Simulation summary

r2SCAN predicts that B2 LiPd has a density of 7.26 g/cm3, an E_compound − E_competing phases of 23 meV per atom, a cohesive energy (E_coh) of 3.23 eV/atom and an electronic density of states at the Fermi level N(EF) of 0.28 per eV per atom.
r2SCAN gives HfOsSi (P6̄2m) a density of 14.11 g/cm3, a cohesive energy (E_coh) of 7.28 eV/atom and an electronic density of states at the Fermi level N(EF) of 0.411 per eV per atom.
When Nd4O4Se3 (Amm2) is measured, the density is 6.86 g/cm³ (X-ray density). r2SCAN gives Nd₄O₄Se₃ (Amm2) a density of 6.59 g/cm3 and an E_compound − E_competing phases of -19 meV per atom.
r2SCAN gives MgNaO₄Sb (P1̄) a density of 4.23 g/cm3, an E_compound − E_competing phases of 46 meV per atom and a cohesive energy (E_coh) of 4.47 eV/atom.
r2SCAN gives MgTh (Pm3̄m) a density of 7.45 g/cm3, an E_compound − E_competing phases of 100 meV per atom, a cohesive energy (E_coh) of 3.73 eV/atom and an electronic density of states at the Fermi level N(EF) of 0.74 per eV per atom.
r2SCAN+rVV10 gives AcBrS (P6₃mc) a density of 5.78 g/cm3 and a cohesive energy (E_coh) of 5.25 eV/atom.
In the lab, Li2O4S (monoclinic, P21/c) shows a density of 2221 kg/m³ (298 K). r2SCAN predicts that Li₂O₄S (I4̄2d) has a density of 2.48 g/cm3 and a cohesive energy (E_coh) of 4.52 eV/atom.
PBE predicts that OsTi₂ (I4/mmm) has a density of 10.22 g/cm3, a cohesive energy (E_coh) of 6.80 eV/atom and an electronic density of states at the Fermi level N(EF) of 1.11 per eV per atom.
r2SCAN gives GaNiSb (R3̄m) a density of 7.75 g/cm3, a cohesive energy (E_coh) of 3.54 eV/atom and an electronic density of states at the Fermi level N(EF) of 0.393 per eV per atom.
r2SCAN predicts that InNa₅O₄ (Pmmn) has a density of 3.21 g/cm3, an E_compound − E_competing phases of 6 meV per atom and a cohesive energy (E_coh) of 3.48 eV/atom.
r2SCAN gives BaPt (Pm3̄m) a density of 9.84 g/cm3, a cohesive energy (E_coh) of 4.64 eV/atom and an electronic density of states at the Fermi level N(EF) of 0.007 per eV per atom.
r2SCAN+rVV10 gives NaRh2ZnSb (I4/mmm) a density of 7.68 g/cm3, a cohesive energy (E_coh) of 3.89 eV/atom and an electronic density of states at the Fermi level N(EF) of 0.59 per eV per atom.